Calculated properties

| Crystal | Space group | Case | Functional | Remark | Nearest-neighbour C–N distance, charge state +1 [Å] | C off-site displacement, q = +1 [Å] |
|---|---|---|---|---|---|---|
| Si2ON2 | Cmc21 | C on Si's site | r2SCAN | this charge state isn't settled | 1.38 | 0.68 |